First-principles data

optB88-vdW//rev-vdW-DF2 gives the SiCl overlayer on NiSi(010) (mixed Ni/Si termination, b < a < c) (periodic surface cell of 1.16 square nanometres) (remark: not checked against measurements) an integral formation energy per adsorbate at 0.9 nm⁻² coverage, vs. SiH<sub>4</sub>(g), HCl(g) and H<sub>2</sub>(g) of -1.78 eV, an integral formation energy per adsorbate at 6.9 nm⁻² coverage, vs. SiH<sub>4</sub>(g), HCl(g) and H<sub>2</sub>(g) of -1.93 eV, an integral formation energy per adsorbate at 7.8 nm⁻² coverage, vs. SiH<sub>4</sub>(g), HCl(g) and H<sub>2</sub>(g) of -1.72 eV and an integral formation energy per adsorbate at 8.7 nm⁻² coverage, vs. SiH<sub>4</sub>(g), HCl(g) and H<sub>2</sub>(g) of -1.52 eV.
rev-vdW-DF2 predicts that NH<sub>2</sub> on Si-terminated t-WSi<sub>2</sub>(112) (periodic surface cell of 1.24 square nanometres) (remark: not checked against measurements; the surface itself rearranges) has a mean energy of formation per adsorbate from NH<sub>3</sub>(g) and H<sub>2</sub>(g) at 13.7 per nm² of -0.50 eV and a mean energy of formation per adsorbate from NH<sub>3</sub>(g) and H<sub>2</sub>(g) at 16.1 per nm² of -0.26 eV.
r²SCAN+rVV10//rev-vdW-DF2 predicts that atomic Cl overlayer on the Si-Ti co-terminated (0001) face of Ti<sub>5</sub>Si<sub>3</sub> (periodic surface cell of 1.44 square nanometres) (remark: not checked against measurements; run without spin, with rev-vdW-DF2's change with spin added) has a mean formation energy per adsorbate at 4.2 per nm², against Cl<sub>2</sub>(g) of -3.10 eV, a mean formation energy per adsorbate at 5.6 per nm², against Cl<sub>2</sub>(g) of -2.83 eV, a mean formation energy per adsorbate at 6.9 per nm², against Cl<sub>2</sub>(g) of -2.64 eV and a mean formation energy per adsorbate at 8.3 per nm², against Cl<sub>2</sub>(g) of -2.47 eV.
optB88-vdW//rev-vdW-DF2 predicts that the iridium (111) surface with adsorbed SiH (periodic surface cell of 1.03 square nanometres) (remark: lies above a mixture of thinner and denser layers in rev-vdW-DF2) has a mean energy of formation per adsorbate from SiH<sub>4</sub>(g) and H<sub>2</sub>(g) at 11.6 per nm² of -1.23 eV and a mean energy of formation per adsorbate from SiH<sub>4</sub>(g) and H<sub>2</sub>(g) at 13.6 per nm² of -0.89 eV.
RPBE//rev-vdW-DF2 gives the (111) face of rhodium bearing a layer of surface-bound Me-amd (1.57 nm² cell, Me-amd: N,N'-dimethylacetamidinate) (remark: not checked against measurements) an integral formation energy per adsorbate at 0.6 nm⁻² coverage, vs. CH<sub>4</sub>(g), NH<sub>3</sub>(g) and H<sub>2</sub>(g) of 5.08 eV, an integral formation energy per adsorbate at 1.3 nm⁻² coverage, vs. CH<sub>4</sub>(g), NH<sub>3</sub>(g) and H<sub>2</sub>(g) of 5.19 eV, an integral formation energy per adsorbate at 1.9 nm⁻² coverage, vs. CH<sub>4</sub>(g), NH<sub>3</sub>(g) and H<sub>2</sub>(g) of 5.26 eV, an integral formation energy per adsorbate at 2.5 nm⁻² coverage, vs. CH<sub>4</sub>(g), NH<sub>3</sub>(g) and H<sub>2</sub>(g) of 5.33 eV, an integral formation energy per adsorbate at 3.2 nm⁻² coverage, vs. CH<sub>4</sub>(g), NH<sub>3</sub>(g) and H<sub>2</sub>(g) of 5.69 eV and an integral formation energy per adsorbate at 3.8 nm⁻² coverage, vs. CH<sub>4</sub>(g), NH<sub>3</sub>(g) and H<sub>2</sub>(g) of 6.21 eV.
rev-vdW-DF2 predicts that an adlayer of CH on Si-terminated TaSi2(10-12) (1.53 nm² cell) (remark: not checked against measurements) has a mean energy of formation per adsorbate from CH<sub>4</sub>(g) and H<sub>2</sub>(g) at 0.7 per nm² of 0.72 eV, a mean energy of formation per adsorbate from CH<sub>4</sub>(g) and H<sub>2</sub>(g) at 2.0 per nm² of 0.72 eV, a mean energy of formation per adsorbate from CH<sub>4</sub>(g) and H<sub>2</sub>(g) at 3.9 per nm² of 0.85 eV and a mean energy of formation per adsorbate from CH<sub>4</sub>(g) and H<sub>2</sub>(g) at 5.9 per nm² of 0.99 eV.
optB88-vdW//rev-vdW-DF2 gives an adlayer of dmpd on Ru(0001) (1.02 nm² cell, dmpd: 2,4-dimethylpentadienyl) (remark: not checked against measurements) a mean energy of formation per adsorbate from CH<sub>4</sub>(g) and H<sub>2</sub>(g) at 1.0 per nm² of 4.18 eV, a mean energy of formation per adsorbate from CH<sub>4</sub>(g) and H<sub>2</sub>(g) at 2.0 per nm² of 4.57 eV, a mean energy of formation per adsorbate from CH<sub>4</sub>(g) and H<sub>2</sub>(g) at 2.9 per nm² of 5.37 eV and a mean energy of formation per adsorbate from CH<sub>4</sub>(g) and H<sub>2</sub>(g) at 3.9 per nm² of 5.72 eV.
optB88-vdW//rev-vdW-DF2 predicts that CHC(ads) on RhAl(110), mixed Al–Rh termination (periodic surface cell of 1.01 square nanometres) (remark: not checked against measurements) has a mean energy of formation per adsorbate from CH<sub>4</sub>(g) and H<sub>2</sub>(g) at 1.0 per nm² of 3.10 eV, a mean energy of formation per adsorbate from CH<sub>4</sub>(g) and H<sub>2</sub>(g) at 2.0 per nm² of 3.12 eV, a mean energy of formation per adsorbate from CH<sub>4</sub>(g) and H<sub>2</sub>(g) at 4.0 per nm² of 3.11 eV, a mean energy of formation per adsorbate from CH<sub>4</sub>(g) and H<sub>2</sub>(g) at 4.9 per nm² of 3.31 eV, a mean energy of formation per adsorbate from CH<sub>4</sub>(g) and H<sub>2</sub>(g) at 5.9 per nm² of 3.48 eV and a mean energy of formation per adsorbate from CH<sub>4</sub>(g) and H<sub>2</sub>(g) at 7.9 per nm² of 3.82 eV.
r²SCAN+rVV10//rev-vdW-DF2 gives an adlayer of Cp on Ni-terminated δ-Ni2Si(100) (axes b < a < c) (periodic surface cell of 1.57 square nanometres) (remark: not checked against measurements) a mean energy of formation per adsorbate from CH<sub>4</sub>(g) and H<sub>2</sub>(g) at 4.5 per nm² of 6.19 eV.
r²SCAN+rVV10//rev-vdW-DF2 predicts that an adlayer of SiCl on Ru/Si-terminated CsCl-type RuSi(110) (0.97 nm² cell) (remark: not checked against measurements) has an integral formation energy per adsorbate at 1.0 nm⁻² coverage, vs. SiH<sub>4</sub>(g), HCl(g) and H<sub>2</sub>(g) of -1.58 eV, an integral formation energy per adsorbate at 3.1 nm⁻² coverage, vs. SiH<sub>4</sub>(g), HCl(g) and H<sub>2</sub>(g) of -1.58 eV, an integral formation energy per adsorbate at 4.1 nm⁻² coverage, vs. SiH<sub>4</sub>(g), HCl(g) and H<sub>2</sub>(g) of -1.55 eV, an integral formation energy per adsorbate at 5.1 nm⁻² coverage, vs. SiH<sub>4</sub>(g), HCl(g) and H<sub>2</sub>(g) of -1.53 eV, an integral formation energy per adsorbate at 6.2 nm⁻² coverage, vs. SiH<sub>4</sub>(g), HCl(g) and H<sub>2</sub>(g) of -1.51 eV and an integral formation energy per adsorbate at 7.2 nm⁻² coverage, vs. SiH<sub>4</sub>(g), HCl(g) and H<sub>2</sub>(g) of -1.48 eV.
optB88-vdW//rev-vdW-DF2 gives CN(ads) on CoSi(100), mixed Co–Si termination (periodic surface cell of 1.17 square nanometres) (remark: not checked against measurements; the surface itself rearranges) an integral formation energy per adsorbate at 8.5 nm⁻² coverage, vs. CH<sub>4</sub>(g), NH<sub>3</sub>(g) and H<sub>2</sub>(g) of 2.52 eV.
r²SCAN+rVV10//rev-vdW-DF2 gives an adlayer of CN on Si-terminated hexagonal MoSi2(10-11) (1.07 nm² cell) (remark: not checked against measurements; the surface itself rearranges; at best metastable in rev-vdW-DF2; lies above a mixture of thinner and denser layers in rev-vdW-DF2; may be too high, as it was run without spin; may be far too high, as forms that rebuild the surface were set aside) an integral formation energy per adsorbate at 11.2 nm⁻² coverage, vs. CH<sub>4</sub>(g), NH<sub>3</sub>(g) and H<sub>2</sub>(g) of 2.98 eV.